Computed values

Ag3CuBr4 (P-43m) / GFN1-xTB (tight binding) / incompressibility: 41 GPa
Sr4Se3S (Pm-3m) / SevenNet-l3i5+D3(BJ) (machine-learned potential) / incompressibility: 48 GPa
MgCdTe2 (I-42d) / PBEsol / incompressibility: 38 GPa
cesium strontium chloride (CsSrCl3) (Cmcm) / PBEsol / incompressibility: 19 GPa